First-principles data

Ca2MgTeO6 (P21/c) (at 600 K) was studied in DFT-r2SCAN, where its third-order force as a percentage of the second-order force for classical thermal displacements equals 20, its percentage of the inverse lifetime of heat-carrying phonons due to four-phonon collisions equals 13 and its coherence contribution to lattice thermal conductivity in percent equals 20. MgSnP2 (I-42d) (at 300 K) was studied in DFT-r2SCAN, where its median mean free path of heat-carrying phonons equals 260 nm, its median group velocity of heat-carrying phonons equals 2.6 km/s and its median phonon scattering time for heat-carrying modes equals 88 ps. Gd(SO4)(OH) (P21/c) (at 300 K) was studied in DFT-r2SCAN, where its frequency at 50% cumulative lattice thermal conductivity equals 52 cm^-1 and its frequency at 90% cumulative lattice thermal conductivity equals 160 cm^-1. Within r2SCAN+U+rVV10, NiCo3O8 (R-3m) (at 300 K) is found to have a median mean free path of heat-carrying phonons of 150 nm, a median group velocity of heat-carrying phonons of 5.1 km/s and a median phonon scattering time for heat-carrying modes of 25 ps. stannite-type Cu2CoSnS4 (at 600 K) was studied in DFT-r2SCAN, where its frequency ω at which the normalized cumulative κ_L of 100 nm grains reaches 50% equals 50 cm^-1 and its frequency ω at which the normalized cumulative κ_L of 100 nm grains reaches 90% equals 92 cm^-1. Within HSE06 with spin–orbit coupling, 3R-WSe2 (R3m) is found to have an intrinsic carrier concentration n_i at T = 900 K of 2.5e+16 cm⁻³. Within DFT-r2SCAN, BaPtIn2 (Cmcm) is found to have a median phonon energy weighted by contribution to the resistivity at 77 K of 8.4 meV. Within HSE06 with spin–orbit coupling, electrons in Ba2ZnSbP (P21/m) is found to have a S (600 K, doping 1e+18 cm⁻³) of -656 μV/K, a S (600 K, doping 1e+19 cm⁻³) of -459 μV/K, a S (600 K, doping 1e+20 cm⁻³) of -264 μV/K and a S (600 K, doping 1e+21 cm⁻³) of -91 μV/K.